DFT results

Within PBEsol, Zr3MoPt2 (P4/mmm) is found to have an in-plane ρ_0 × λ (⊥ c) of 9.819 10⁻¹⁶ Ω m², a ρ_0λ along c of 13.95 10⁻¹⁶ Ω m², an isotropic Poisson ratio (VRH) of 0.391, a longitudinal sound velocity v_l (polycrystalline) of 4.471 km/s, a transverse wave speed c_T in a polycrystalline solid of 1.889 km/s and a Debye temperature derived from elastic moduli of 242.6 K.
Within PBEsol, Rh3Cu (P4/mmm) (keeping the IrRh3 lattice) is found to have an in-plane ρ_0 × λ (⊥ c) of 5.488 10⁻¹⁶ Ω m² and a ρ_0λ along c of 7.917 10⁻¹⁶ Ω m².
hcp Al (P63/mmc) was studied in PBEsol, where its in-plane ρ_0 × λ (⊥ c) equals 4.941 10⁻¹⁶ Ω m², its ρ_0λ along c equals 4.437 10⁻¹⁶ Ω m² and its ΔE vs. FCC equals 36.05 meV/atom.
LiCa2SrBa (P4/mmm) was studied in PBEsol, where its in-plane ρ_0 × λ (⊥ c) equals 29.85 10⁻¹⁶ Ω m², its ρ_0λ along c equals 23.76 10⁻¹⁶ Ω m², its isotropic Poisson ratio (VRH) equals 0.289, its longitudinal sound velocity v_l (polycrystalline) equals 3.104 km/s, its transverse wave speed c_T in a polycrystalline solid equals 1.692 km/s and its Debye temperature derived from elastic moduli equals 157.7 K.
Within SOGGA, Cu2LiBa (R3m) is found to have an in-plane ρ_0 × λ (⊥ c) of 14.74 10⁻¹⁶ Ω m² and a ρ_0λ along c of 26.86 10⁻¹⁶ Ω m².
SrAuZnGa2 (I-4m2) was studied in PBEsol, where its in-plane ρ_0 × λ (⊥ c) equals 11.41 10⁻¹⁶ Ω m², its ρ_0λ along c equals 12.31 10⁻¹⁶ Ω m², its isotropic Poisson ratio (VRH) equals 0.337, its longitudinal sound velocity v_l (polycrystalline) equals 3.562 km/s, its transverse wave speed c_T in a polycrystalline solid equals 1.765 km/s and its Debye temperature derived from elastic moduli equals 216.2 K.
Within r²SCAN, TaSi (I41/amd) (on the lattice of TaAl) is found to have an in-plane ρ_0 × λ (⊥ c) of 8.702 10⁻¹⁶ Ω m² and a ρ_0λ along c of 9.520 10⁻¹⁶ Ω m².
SnCuRh2 (P4/mmm) was studied in r²SCAN, where its in-plane ρ_0 × λ (⊥ c) equals 17.25 10⁻¹⁶ Ω m² and its ρ_0λ along c equals 16.15 10⁻¹⁶ Ω m².
CuBaAs2 (R-3m) (keeping the BaRhAs2 lattice) was studied in r²SCAN, where its in-plane ρ_0 × λ (⊥ c) equals 11.05 10⁻¹⁶ Ω m² and its ρ_0λ along c equals 25.61 10⁻¹⁶ Ω m².
LuLaS2 (R3m) was studied in PBEsol, where its in-plane ρ_0 × λ (⊥ c) equals 28.75 10⁻¹⁶ Ω m², its ρ_0λ along c equals 49.11 10⁻¹⁶ Ω m², its isotropic Poisson ratio (VRH) equals 0.258, its longitudinal sound velocity v_l (polycrystalline) equals 4.750 km/s, its transverse wave speed c_T in a polycrystalline solid equals 2.714 km/s and its Debye temperature derived from elastic moduli equals 321.6 K.
V2CuGa (P4/mmm) was studied in r²SCAN, where its in-plane ρ_0 × λ (⊥ c) equals 6.837 10⁻¹⁶ Ω m² and its ρ_0λ along c equals 12.89 10⁻¹⁶ Ω m².
Within PBEsol, InZnCa4 (P4/mmm) is found to have an in-plane ρ_0 × λ (⊥ c) of 16.33 10⁻¹⁶ Ω m², a ρ_0λ along c of 14.79 10⁻¹⁶ Ω m², an isotropic Poisson ratio (VRH) of 0.234, a longitudinal sound velocity v_l (polycrystalline) of 4.028 km/s, a transverse wave speed c_T in a polycrystalline solid of 2.374 km/s and a Debye temperature derived from elastic moduli of 250.8 K.
Within PBEsol, CuIrLa2C (P4/mmm) is found to have an in-plane ρ_0 × λ (⊥ c) of 18.41 10⁻¹⁶ Ω m², a ρ_0λ along c of 15.35 10⁻¹⁶ Ω m², an isotropic Poisson ratio (VRH) of 0.318, a longitudinal sound velocity v_l (polycrystalline) of 4.360 km/s, a transverse wave speed c_T in a polycrystalline solid of 2.253 km/s and a Debye temperature derived from elastic moduli of 271.8 K.
Within PBEsol, ZrScP (P4/nmm) is found to have an in-plane ρ_0 × λ (⊥ c) of 10.96 10⁻¹⁶ Ω m², a ρ_0λ along c of 21.05 10⁻¹⁶ Ω m², an isotropic Poisson ratio (VRH) of 0.288, a longitudinal sound velocity v_l (polycrystalline) of 6.105 km/s, a transverse wave speed c_T in a polycrystalline solid of 3.329 km/s and a Debye temperature derived from elastic moduli of 418.7 K.
Al3Co (P4/mmm) was studied in r²SCAN, where its in-plane ρ_0 × λ (⊥ c) equals 10.18 10⁻¹⁶ Ω m² and its ρ_0λ along c equals 9.807 10⁻¹⁶ Ω m².
GaPt2Ag (I4/mmm) was studied in WC, where its in-plane ρ_0 × λ (⊥ c) equals 13.56 10⁻¹⁶ Ω m² and its ρ_0λ along c equals 8.111 10⁻¹⁶ Ω m².
ZnCuHfSc (P4mm) was studied in PBEsol, where its in-plane ρ_0 × λ (⊥ c) equals 15.44 10⁻¹⁶ Ω m², its ρ_0λ along c equals 9.433 10⁻¹⁶ Ω m², its isotropic Poisson ratio (VRH) equals 0.343, its longitudinal sound velocity v_l (polycrystalline) equals 4.271 km/s, its transverse wave speed c_T in a polycrystalline solid equals 2.090 km/s and its Debye temperature derived from elastic moduli equals 271.6 K.
Within PBEsol, CdRhHf4 (P4/mmm) is found to have an in-plane ρ_0 × λ (⊥ c) of 11.99 10⁻¹⁶ Ω m², a ρ_0λ along c of 33.07 10⁻¹⁶ Ω m², an isotropic Poisson ratio (VRH) of 0.323, a longitudinal sound velocity v_l (polycrystalline) of 3.890 km/s, a transverse wave speed c_T in a polycrystalline solid of 1.989 km/s and a Debye temperature derived from elastic moduli of 245.8 K.
Within PBEsol, NiLaCa (I4mm) is found to have an in-plane ρ_0 × λ (⊥ c) of 13.61 10⁻¹⁶ Ω m², a ρ_0λ along c of 18.51 10⁻¹⁶ Ω m², an isotropic Poisson ratio (VRH) of 0.311, a longitudinal sound velocity v_l (polycrystalline) of 3.346 km/s, a transverse wave speed c_T in a polycrystalline solid of 1.752 km/s and a Debye temperature derived from elastic moduli of 196.0 K.
NiTiLaAs2 (I-4m2) was studied in PBEsol, where its in-plane ρ_0 × λ (⊥ c) equals 16.17 10⁻¹⁶ Ω m², its ρ_0λ along c equals 19.59 10⁻¹⁶ Ω m², its isotropic Poisson ratio (VRH) equals 0.319, its longitudinal sound velocity v_l (polycrystalline) equals 4.685 km/s, its transverse wave speed c_T in a polycrystalline solid equals 2.414 km/s and its Debye temperature derived from elastic moduli equals 303.1 K.
Within r²SCAN, GaCu2Ba (R-3m) is found to have an in-plane ρ_0 × λ (⊥ c) of 10.65 10⁻¹⁶ Ω m² and a ρ_0λ along c of 53.19 10⁻¹⁶ Ω m².
Within PBEsol, AgCuScY (P4mm) (keeping the YScAuAg lattice) is found to have an in-plane ρ_0 × λ (⊥ c) of 12.00 10⁻¹⁶ Ω m² and a ρ_0λ along c of 20.14 10⁻¹⁶ Ω m².
Within PBEsol, W2Si (P-3m1) is found to have an in-plane ρ_0 × λ (⊥ c) of 7.050 10⁻¹⁶ Ω m² and a ρ_0λ along c of 5.370 10⁻¹⁶ Ω m².
Within PBEsol, tungsten phosphide (WP) (I4_1md) is found to have an in-plane ρ_0 × λ (⊥ c) of 10.91 10⁻¹⁶ Ω m², a ρ_0λ along c of 9.162 10⁻¹⁶ Ω m² and a relative energy vs. the Pnma polymorph of 13.03 meV/atom.
PdTi (P4/nmm) (keeping the TiAg lattice) was studied in PBEsol, where its in-plane ρ_0 × λ (⊥ c) equals 10.84 10⁻¹⁶ Ω m² and its ρ_0λ along c equals 10.81 10⁻¹⁶ Ω m².
Within GAM, gallium arsenide (GaAs) (I4mm) is found to have an in-plane ρ_0 × λ (⊥ c) of 8.679 10⁻¹⁶ Ω m² and a ρ_0λ along c of 63.86 10⁻¹⁶ Ω m².
MgTiRu2 (P4/mmm) (on the lattice of MgVRu2) was studied in PBEsol, where its in-plane ρ_0 × λ (⊥ c) equals 7.043 10⁻¹⁶ Ω m² and its ρ_0λ along c equals 6.235 10⁻¹⁶ Ω m².
Within PBEsol, Zn2Ag2LaBa (P-3m1) is found to have an in-plane ρ_0 × λ (⊥ c) of 12.40 10⁻¹⁶ Ω m², a ρ_0λ along c of 37.62 10⁻¹⁶ Ω m², an isotropic Poisson ratio (VRH) of 0.360, a longitudinal sound velocity v_l (polycrystalline) of 3.085 km/s, a transverse wave speed c_T in a polycrystalline solid of 1.441 km/s and a Debye temperature derived from elastic moduli of 164.9 K.
Lu2C (P-3m1) was studied in PBEsol, where its in-plane ρ_0 × λ (⊥ c) equals 15.57 10⁻¹⁶ Ω m² and its ρ_0λ along c equals 32.88 10⁻¹⁶ Ω m².
CuLa (P6_3/mmc) was studied in r²SCAN, where its in-plane ρ_0 × λ (⊥ c) equals 12.79 10⁻¹⁶ Ω m² and its ρ_0λ along c equals 6.742 10⁻¹⁶ Ω m².
ZnZr2Sc (I-4m2) was studied in PBEsol, where its in-plane ρ_0 × λ (⊥ c) equals 12.33 10⁻¹⁶ Ω m² and its ρ_0λ along c equals 14.09 10⁻¹⁶ Ω m².
Ir2HfTi (P4/mmm) (keeping the ScHfIr2 lattice) was studied in PBEsol, where its in-plane ρ_0 × λ (⊥ c) equals 11.74 10⁻¹⁶ Ω m² and its ρ_0λ along c equals 8.015 10⁻¹⁶ Ω m².